DFT results

At the r²SCAN+rVV10 level, the reaction OH(surface) + HF(g) → F(surface) + H2O(g) on alpha-Al2O3 (0001) bearing 15.3 bridging OH per nm², with 5.1 OH per nm² replaced by F (cell area 1.37 nm²) (remark: not checked against measurements) shows a mean reaction energy between zero coverage and this coverage of -0.70 eV and an incremental reaction energy, averaged from 0.7 per nm² up to this coverage of -0.69 eV.
According to r²SCAN+rVV10, a neutral Al atom on Ga's site in clean GaAs(001)-c(4×4)β (1.28 nm² cell) (remark: this method missed its lab check) has a segregation energy from the ninth atomic layer to the third atomic layer (negative if favourable) of 0.02 eV, a segregation energy from the ninth atomic layer to the fifth atomic layer (negative if favourable) of -0.01 eV and a segregation energy from the ninth atomic layer to the seventh atomic layer (negative if favourable) of 0.00 eV.